Simulation summary

Crystal & Symmetry & Case & Functional & Result \\
\hline
D019 WCo$_3$ & - & - & LDA & density of states within about 0.4 eV of the Fermi level 0.877 states/eV per atom; spin polarisation near the Fermi level -2.77 %; largest spin moment on one atom 0.151 μB \\
HfV$_2$H$_4$ & I4$_1$/a & Ni incorporated on the vanadium sublattice (Ni$_{\mathrm{V}}$), 25% Ni & HISS+SOC & density of states within about 0.4 eV of the Fermi level 0.239 states/eV per atom \\
1T-palladium diselenide & - & - & LDA & density of states within about 0.4 eV of the Fermi level 0.405 states/eV per atom \\
HfInN$_2$ & P4/nmm & - & optB88-vdW & density of states within about 0.4 eV of the Fermi level 0.191 states/eV per atom \\